First-principles data

Compound & Case & Functional & Remark & Harmonic wavenumber of the guest with the glass held still (13th highest mode) [cm-1] & Harmonic wavenumber of the guest with the glass held still (14th highest mode) [cm-1] \\
\hline
amorphous TiSi2O6 & one CH4 molecule, at one cell's bottleneck, in a ring of 2 Ti, 5 Si and 7 O atoms, centred 1.8 Å from the nearest atom of the undisturbed glass, closest contact H to O 1.99 Å, at the transition state & r2SCAN+rVV10 & a learned potential made the glass; bonds of the glass change; a lower path may be missing & 270 & 180 \\